First-principles data

Crystal	System	Method	Remark	N_broken, slab bonds still broken between remaining atoms after relaxing	Bond formation count in the slab between the remaining atoms, after relaxing
α-quartz SiO₂(0001) (9.7 geminal silanols per nm²) with 6.3 OH per nm² replaced by F	one impact of a neutral 25 eV Ar atom, at normal incidence, lateral offsets 0.42 Å from F at the top and 1.70 Å from H 0.1 Å down from the top, surface at 0 K	r2SCAN molecular dynamics	not checked against measurements; one trajectory, not a mean	1	2